* AlAu2Mg (P63/mmc), -3% uniaxial strain along [0001], other dimensions held: MACE-MPA-0 (machine-learned potential) elastic strain energy 7.827 meV/atom, uniaxial stress (tension positive) -4.903 GPa
* MgPbBr2I2 (Pmm2), on the lattice of CdMgBr2I2: LDA theoretical lowest direct bandgap 2.292 eV
* EuSrVO4 (I4mm), -2% uniaxial strain along [100]: PBEsol atomic volume 13 A^3/atom
* Pb2Cs2Br3Cl3 (R-3m): PBEsol+D3(BJ) atomic volume 36 A^3/atom